First-principles data

| compound | space group | method | remark | formation energy referenced to the I4/mmm phases of Ba2BeN2 and Ca2BeN2 [meV/atom] |
|---|---|---|---|---|
| BaCaBeN2 | Cmcm | r2SCAN meta-GGA | doubtful: the cell and its end members may not have kept one structure | 86.23 |